DFT results

Q: What does DFT-r2SCAN give for F on N's site with added H near the interface of Al2O3 on GaN(0001) (at a depth of 0.4 Å in GaN, measured from interface 1 between its Ga face (0001) and Al2O3) (remark: one site in one model; shallow levels aren't counted)?
A: The equilibrium charge state with E_F = E_VBM of GaN is 3 e and the thermodynamically stable charge state at E_F = E_CBM in GaN is 1 e.

Q: What does TASK give for F on N's site near the interface of SiO2 on the polar faces of GaN (3.2 Å into the GaN from interface 1, the Ga face, (0001), of GaN against SiO2) (remark: one site in one model; shallow levels aren't counted)?
A: The equilibrium charge state with E_F = E_VBM of GaN is 2 e and the thermodynamically stable charge state at E_F = E_CBM in GaN is 0.00 e.